reconstructed β-Si3N4(0001) surface, free of adsorbates, one impact of a neutral 5 eV H atom, normal incidence, aimed 0.1 Å from the highest Si atom, along a line passing 0.10 Å from Si 0.6 Å below the top and 1.66 Å from N at the top, slab at 0 K, depths measured down from the host's highest atom, negative above it; r2SCAN molecular dynamics (remark: one trajectory, not a mean); Ek(slab) after 12.2 fs: 0.41 eV; Ek(slab) after 14.3 fs: 0.31 eV; Ek(slab) after 56.2 fs: 0.18 eV
bare W(100) surface, one impact of a neutral 25 eV He atom, 0° off-normal, 0 K slab, initial line of flight 1.21 and 1.58 Å from two W atoms of the top layer, depth z positive into the slab from the outermost host atom; r2SCAN molecular dynamics (remark: one trajectory, not a mean); Ek(slab) after 0.4 fs: 0.00 eV; Ek(slab) after 2.3 fs: 0.00 eV; Ek(slab) after 4.1 fs: 0.00 eV; Ek(slab) after 6 fs: 0.00 eV; Ek(slab) after 8 fs: 0.01 eV; Ek(slab) after 10.3 fs: 0.13 eV
fluorinated monoclinic HfO2(-111), with 18.3 F per nm², one impact of a neutral 25 eV Ar atom, incident at 55° from the normal, on a line that passes 1.61 Å from F 1.2 Å above the top and 1.79 Å from F 0.3 Å above the top, slab at 0 K, depths below the host's highest atom, negative above it; r2SCAN molecular dynamics (remark: one trajectory, not a mean); Ek(slab) after 178 fs: 7.90 eV
amorphous SiO2 with 4.1 Si-CH3 per nm², one impact of a neutral 35 eV Ar atom, incident along the normal, on a line that passes 0.98 Å from H 1.2 Å above the top and 1.54 Å from H 1.4 Å above the top, slab at 0 K, depths below the host's highest atom, negative above it; r2SCAN molecular dynamics (remark: the total energy wasn't well conserved; one trajectory, not a mean; a learned potential made the glass); Ek(slab) after 1 fs: 0.00 eV; Ek(slab) after 6 fs: 0.00 eV; Ek(slab) after 11 fs: 0.10 eV; Ek(slab) after 16.1 fs: 1.14 eV; Ek(slab) after 22.5 fs: 3.08 eV; Ek(slab) after 29 fs: 7.08 eV
bare Si0.5Ge0.5(100), with buckled dimers (p(2×2)), one impact of a neutral 50 eV Ar atom, incident at 55° from the normal, on a line that passes 1.65 Å from Ge at the top and 1.99 Å from Ge 1.5 Å below the top, slab at 0 K, depths below the host's highest atom, negative above it; r2SCAN molecular dynamics (remark: one trajectory, not a mean); Ek(slab) after 121.2 fs: 6.48 eV; Ek(slab) after 162.3 fs: 4.94 eV; Ek(slab) after 540.3 fs: 3.45 eV
Mo(110)-(2×1)-O, 0.5 ML O in threefold hollow sites, one impact of a neutral 25 eV Xe atom, normal incidence, aimed 0.1 Å from the highest Mo atom, on a line passing 1.77 Å from O 1.1 Å above the top and 1.78 Å from O 1.1 Å above the top, slab at 0 K, depth measured below the host's highest atom, negative above it; r2SCAN molecular dynamics (remark: one trajectory, not a mean); Ek(slab) after 1.3 fs: 0.00 eV; Ek(slab) after 11.6 fs: 0.00 eV; Ek(slab) after 22.3 fs: 0.01 eV; Ek(slab) after 33.3 fs: 0.23 eV; Ek(slab) after 45.2 fs: 1.30 eV; Ek(slab) after 51 fs: 3.98 eV
Si(100)-2×1 fully covered by F-Si-Si-F dimers, one impact of a neutral 35 eV Ar atom, at normal incidence, aiming point 0.1 Å from the highest-lying atom (F), impact line 0.11 Å from F 1.5 Å higher than the top and 0.60 Å from Si at the top, slab temperature 0 K, depths taken below the host's highest atom, negative above it; r2SCAN molecular dynamics (remark: one trajectory, not a mean); Ek(slab) after 66.1 fs: 19.46 eV; Ek(slab) after 105 fs: 10.40 eV; Ek(slab) after 188.7 fs: 10.10 eV; Ek(slab) after 272.4 fs: 9.42 eV; Ek(slab) after 353.4 fs: 8.31 eV; Ek(slab) after 437.4 fs: 8.36 eV
clean (100) surface of TiN, one impact of a neutral 25 eV Kr atom, normal incidence, aimed 0.1 Å from the highest Ti atom, along a line passing 0.10 Å from Ti 0.2 Å below the top and 0.10 Å from N 2.2 Å below the top, slab at 0 K, depths measured down from the host's highest atom, negative above it; r2SCAN molecular dynamics (remark: one trajectory, not a mean); Ek(slab) after 1.3 fs: 0.00 eV; Ek(slab) after 9.8 fs: 0.00 eV; Ek(slab) after 18.4 fs: 0.00 eV; Ek(slab) after 27 fs: 0.01 eV; Ek(slab) after 36.1 fs: 0.79 eV; Ek(slab) after 40.5 fs: 4.38 eV
1L-WSe2, one impact of a neutral 35 eV Ar atom, 0° off normal, aimed 0.1 Å from the center of the most open top-layer hollow, initial line of flight 1.81 and 1.94 Å from two top Se atoms, T_sub = 0 K, depth w.r.t. the uppermost host atom (+ below, − above); r2SCAN molecular dynamics (remark: one trajectory, not a mean); Ek(slab) after 28.4 fs: 2.60 eV; Ek(slab) after 36.9 fs: 6.39 eV; Ek(slab) after 83.9 fs: 12.94 eV; Ek(slab) after 186 fs: 8.36 eV; Ek(slab) after 237.3 fs: 9.00 eV; Ek(slab) after 265.1 fs: 19.13 eV
bare Cu(111) surface, one impact of a neutral 25 eV Kr atom, incidence: normal, aim offset: 0.1 Å from the highest Cu, impact parameters: 0.10 Å (Cu, top) and 1.36 Å (Cu, 2.1 Å below top), slab: 0 K, depth origin: highest host atom (negative = above); r2SCAN molecular dynamics (remark: one trajectory, not a mean); Ek(slab) after 1.3 fs: 0.00 eV; Ek(slab) after 9.8 fs: 0.00 eV; Ek(slab) after 18.4 fs: 0.00 eV; Ek(slab) after 27.1 fs: 0.01 eV; Ek(slab) after 36.4 fs: 1.82 eV; Ek(slab) after 38.7 fs: 4.66 eV
bare Ru(0001), one impact of a neutral 75 eV Ar atom, incident along the normal, aimed at a point 0.1 Å from the middle of the widest gap between the top atoms, on a line that passes 1.46 Å from Ru at the top and 1.58 Å from Ru at the top, slab at 0 K, depths below the host's highest atom, negative above it; r2SCAN molecular dynamics (remark: one trajectory, not a mean); Ek(slab) after 112.4 fs: 11.40 eV; Ek(slab) after 154.4 fs: 20.00 eV; Ek(slab) after 664 fs: 11.56 eV
bare amorphous Al2O3, one impact of a neutral 50 eV Ar atom, incidence along the surface normal, impact parameter 0.83 Å with respect to O at 1.5 Å depth and 1.21 Å with respect to Al at 1.9 Å depth, surface temperature 0 K, depth counted downward from the top host atom; r2SCAN molecular dynamics (remark: one trajectory, not a mean; a learned potential made the glass); Ek(slab) after 0.8 fs: 0.00 eV; Ek(slab) after 5 fs: 0.00 eV; Ek(slab) after 9.2 fs: 0.04 eV; Ek(slab) after 13.5 fs: 1.30 eV; Ek(slab) after 17.1 fs: 7.44 eV; Ek(slab) after 19.1 fs: 11.92 eV